Computed values

According to drift-diffusion with HSE06 capture coefficients and radiative matrix elements, 10-nm-thick Ba-doped Al₉Ga₁₁In₁₆N₃₆ has a log10 of the internal quantum efficiency at 10 A/cm² of -0.000109 %.